First-principles data

CsMg2BiTe in Pnma; HSE06+D3; formation energy per atom -0.82 eV per atom
Sr3Bi2Si3S12 in Ia-3d; r2SCAN+rVV10; formation energy per atom -1.20 eV per atom
vanadium telluride V19Te16 in Pm, no. 6; r2SCAN+rVV10; formation energy per atom -0.54 eV per atom
ZnSc4Ga2GeS12 in P2_1, no. 4; r2SCAN meta-GGA; formation energy per atom -1.44 eV per atom
(As4S5)(S8)3 in P1, no. 1; r2SCAN+rVV10; formation energy per atom -0.02 eV per atom
Ca3AlP3 in P63/m; r2SCAN meta-GGA; formation energy per atom -1.19 eV per atom
Be2GeSiN4 in Pmc21; r2SCAN meta-GGA; formation energy per atom -1.07 eV per atom
sodium tantalum nitride Na2Ta5N8 in P2/c, no. 13; r2SCAN meta-GGA; formation energy per atom -1.15 eV per atom
copper mercury oxide Cu2HgO4 in I4_1/a, no. 88; r2SCAN meta-GGA; formation energy per atom -0.56 eV per atom
manganese hafnium nitride MnHf2N4 in Pnnm, no. 58; r2SCAN meta-GGA; formation energy per atom -1.31 eV per atom
corundum-type In2O3 in R-3c; r2SCAN meta-GGA; formation energy per atom -1.83 eV per atom; vs expt.: formation enthalpy -925.92 kJ/mol (α, 298 K)
C12As4N12BrF31 in P1, no. 1; HSE06+D3; formation energy per atom -1.25 eV per atom
yttrium hafnium vanadium oxide YHf2VO8 in I-42m, no. 121; r2SCAN meta-GGA; formation energy per atom -3.47 eV per atom
samarium tantalum carbide SmTa26C27 in Cm, no. 8; r2SCAN meta-GGA; formation energy per atom -0.55 eV per atom
dititanium oxide in Cmcm, no. 63; r2SCAN meta-GGA; formation energy per atom -1.78 eV per atom
ilmenite silver bismuthate; HSE06 hybrid DFT; formation energy per atom -0.49 eV per atom